First-principles data

At the PET-OMAD-S (machine-learned potential) level, BaHN in No. 107 shows a lowest optical-branch frequency at the BZ center (negative for an imaginary mode) of 169.4 cm-1.

According to PET-MAD-S 1.6 (machine-learned potential), Ba4Ag2AsP in No. 10 has a lowest optical-branch frequency at the BZ center (negative for an imaginary mode) of 26.49 cm-1, a mean κ_lat (T = 300 K) of 0.880 W/mK and an isotropic average of the lattice thermal conductivity tensor at 300 K in the absence of isotopic disorder of 0.882 W/mK.